{"formula": "molybdenum (110) (clean starting surface, added nitrogen coverage 1.2 nm⁻²)", "case": "recoil ejection of MoN from the surface, kick along the outward normal to the group MoN as a whole with ligands that it shared with its neighbours, which has 10 Mo-Mo and 3 N-Mo bonds to the surface and whose Mo lies 1.10 Å below the highest atom, 0.84 nm² cell at 0 K", "xc": "r²SCAN molecular dynamics", "remark": "not checked against measurements", "est. post-escape outward K.E. of Mo (recoil energy 9.319 eV) [eV]": 0.16, "est. post-escape outward K.E. of Mo (recoil energy 10.62 eV) [eV]": 1.32, "est. post-escape outward K.E. of Mo (recoil energy 17.7 eV) [eV]": 7.41}